Computed values

crystal	symmetry	case	theory	remark	relative resistivity change in a transverse magnetic field (orbital effect, averaged over three axes, B times mean free path of 100 T nm) [%]	relative resistivity change in a transverse magnetic field (orbital effect, averaged over three axes, B times mean free path of 1000 T nm) [%]	orbital magnetoresistance with field parallel to current (average of three axes, B times mean free path = 100 T nm) [%]	orbital magnetoresistance with field parallel to current (average of three axes, B times mean free path = 1000 T nm) [%]
BaZn2Sn2	P4/nmm	r2SCAN structure	r²SCAN + Boltzmann transport with a constant mean free path	not checked against measurements	4.7	110	2.4	19
Mo5As4	I4/m	r2SCAN structure	LAK + Boltzmann transport with a constant mean free path	not checked against measurements	1.2	29	0.69	21
tetragonal Mo2N	-	r2SCAN structure	r²SCAN + Boltzmann transport with a constant mean free path	not checked against measurements; the lattice has imaginary phonons at 295 K in one or more functionals	1.5	44	0.72	20
C14 Laves phase LuOs2	-	r2SCAN structure	LAK + Boltzmann transport with a constant mean free path	not checked against measurements	1.7	45	0.65	14
Ta5Ge3B	P6_3/mcm	r2SCAN structure	r²SCAN + Boltzmann transport with a constant mean free path	not checked against measurements	4.3	94	2.2	30
Nb3Ru5B2	P4/mbm	r2SCAN structure	HSE06 + Boltzmann transport with a constant mean free path	not checked against measurements	0.50	31	0.23	11
Y2B3C2	Cmmm	r2SCAN structure, axes a < c < b	LAK + Boltzmann transport with a constant mean free path	not checked against measurements	0.95	32	0.47	10
TaGe2	P6_222	r2SCAN structure	r²SCAN + Boltzmann transport with a constant mean free path	not checked against measurements	1.4	41	0.61	16
CaAg2	Imma	r2SCAN structure, axes a < b < c	PBEsol + Boltzmann transport with a constant mean free path	not checked against measurements	2.6	50	1.6	23
BaCuSn2	Cmcm	r2SCAN structure, axes c < a < b	HSE06 + Boltzmann transport with a constant mean free path	not checked against measurements	3.7	83	1.6	21
Hf2CuSb3	P-4m2	r2SCAN structure	LAK + Boltzmann transport with a constant mean free path	not checked against measurements	1.3	47	0.40	6.0
Na2HgPb	Cmcm	r2SCAN structure, axes c < b < a	PBEsol + Boltzmann transport with a constant mean free path	not checked against measurements	5.8	140	2.3	31
orthorhombic Ni3Sn2	-	r2SCAN structure, axes b < a < c	PBEsol + Boltzmann transport with a constant mean free path	not checked against measurements	4.6	85	2.4	34
pyrite-type NiAs2	-	r2SCAN structure	LAK + Boltzmann transport with a constant mean free path	not checked against measurements	2.9	150	0.36	4.2
YCu	Pm-3m	r2SCAN structure	r²SCAN + Boltzmann transport with a constant mean free path	not checked against measurements	0.33	16	0.062	1.6
TaSiAs	P4/nmm	r2SCAN structure	r²SCAN+SOC + Boltzmann transport with a constant mean free path	not checked against measurements	3.9	120	1.4	25
Li2BaSi	Pmmn	r2SCAN structure, axes a < c < b	PBEsol + Boltzmann transport with a constant mean free path	not checked against measurements	1.6	71	0.47	6.3
Hf2Au	I4/mmm	r2SCAN structure	LAK + Boltzmann transport with a constant mean free path	not checked against measurements	0.76	25	0.53	14
RuSb	Pnma	r2SCAN structure, axes b < a < c	LAK + Boltzmann transport with a constant mean free path	not checked against measurements	1.1	30	0.50	14
HfBe2	P6/mmm	r2SCAN structure	LAK + Boltzmann transport with a constant mean free path	not checked against measurements; the lattice has imaginary phonons at 295 K in one or more functionals	0.15	8.0	0.060	2.4
rutile PtO2	P4_2/mnm	r2SCAN structure	LAK + Boltzmann transport with a constant mean free path	not checked against measurements; it has a gap, or nearly one, in some functional, so may be no metal; the lattice has imaginary phonons at 295 K in one or more functionals	1.2	61	0.67	21
D022-TiGa3	I4/mmm	r2SCAN structure	PBEsol + Boltzmann transport with a constant mean free path	not checked against measurements	0.54	23	0.25	9.3
CoB	Pnma	r2SCAN structure, axes b < c < a	PBEsol + Boltzmann transport with a constant mean free path	not checked against measurements; it has a gap, or nearly one, in some functional, so may be no metal	1.9	100	0.50	13
CaAu	Cmcm	r2SCAN structure, axes a < c < b	r²SCAN+SOC + Boltzmann transport with a constant mean free path	not checked against measurements	1.4	38	0.43	12
NiPdGe	P4/nmm	r2SCAN structure	r²SCAN+SOC + Boltzmann transport with a constant mean free path	not checked against measurements	1.4	51	0.93	30
LaCuAl3	I4mm	r2SCAN structure	LAK + Boltzmann transport with a constant mean free path	not checked against measurements	0.78	25	0.35	11
Lu3Cu4Si4	Immm	r2SCAN structure, axes a < b < c	PBEsol + Boltzmann transport with a constant mean free path	not checked against measurements	1.3	36	0.44	6.7
Zr2Ag	I4/mmm	r2SCAN structure	r²SCAN + Boltzmann transport with a constant mean free path	not checked against measurements	0.86	37	0.53	17
SrNi2As2	I4/mmm	r2SCAN structure	LAK + Boltzmann transport with a constant mean free path	not checked against measurements	1.1	34	0.39	10
inverse perovskite Ba3PbO	-	r2SCAN structure	LAK + Boltzmann transport with a constant mean free path	not checked against measurements; without dispersion, so weakly bound layers or chains may lie too far apart; its Fermi surface is small, so slight doping could change this greatly; it has a gap, or nearly one, in some functional, so may be no metal	17	380	3.4	17
LuNi4Sn	F-43m	r2SCAN structure	r²SCAN+SOC + Boltzmann transport with a constant mean free path	not checked against measurements	2.1	42	1.2	19
HfAg	P4/nmm	r2SCAN structure	r²SCAN+SOC + Boltzmann transport with a constant mean free path	not checked against measurements	0.78	24	0.31	9.5